| crystal | case | functional | remark | result |
|---|---|---|---|---|
| Ir thermal ALD on Ir(111) with Ir(Me-amd)(CO)2 as precursor, CH3CH2I as first co-reactant and H2 as second co-reactant | doses: 10 Pa for 2 s then 100 Pa for 10 s then 100 Pa for 10 s, with 5 s purges, Me-amd: N,N'-dimethylacetamidinate | a mean-field microkinetic model on optB88-vdW//rev-vdW-DF2 (worse than guessing on published processes) | this model missed its lab check; the model has no sink for the precursor's carbon, so any that stays limits growth; unlimited, CVD-like growth from an endless supply of gas, with solid C favoured | net Ir growth per cycle (300 °C) 53 atoms/nm²; net Ir growth per cycle (400 °C) 400 atoms/nm² |
| thermally activated ALD of IrSi using Ir(CH2CHCH2)(CO)3/SiH2Cl2 cycles on IrSi(011) terminated by silicon (cell edges b < a < c) | doses: 10 Pa for 2 s then 100 Pa for 10 s, with 5 s purges | a mean-field microkinetic model on r2SCAN+rVV10//rev-vdW-DF2 (worse than guessing on published processes) | this model missed its lab check; growth from the precursor alone may be false; the model has no sink for the precursor's carbon, so any that stays limits growth; unlimited, CVD-like growth from an endless supply of gas, off the film's composition, with solid C favoured | net Ir growth per cycle (300 °C) 3.1 atoms/nm²; net Si growth per cycle (300 °C) 2.0 atoms/nm²; net Ir growth per cycle (400 °C) 23 atoms/nm²; net Si growth per cycle (400 °C) 8.4 atoms/nm² |